Simulation summary

Compound & Theory & Hirshfeld partial charge on the Rh atom of the first reactant [e] & r(Ge-H) for the reacting bond of reactant 2 [Å] & Mayer bond order of the reacting Ge-H bond in the second reactant & q$_{Hirshfeld}$(Ge) in reactant 2 [e] \\
\hline
gas-phase reaction of Rh(CH$_{2}$CHCH$_{2}$)(CO)$_{2}$ with GeH$_{4}$ giving the oxidative-addition product RhH(CH$_{2}$CHCH$_{2}$)(GeH$_{3}$)(CO)$_{2}$ & ωB97X-D3(BJ) & 0.16 & 1.53 & 0.96 & 0.24 \\